{"formula": "trigonal TiHfP", "sg": "P31m", "case": "neutral P vacancy defect (next to 3 Hf and 6 Ti), 27-atom cell, from the pure elements", "xc": "HSE06 hybrid DFT", "remark": "doubtful: it includes the strain energy of another functional's geometry", "defect formation enthalpy ΔHf [eV]": 4.4}
{"formula": "ThCr2Si2-type Co2LaP2", "xc": "DFT (PBEsol)", "remark": "doubtful: the average over energy may be far from the value at the Fermi level itself, and can even change the other way", "spin polarisation in the vicinity of the Fermi level [%]": 16.15}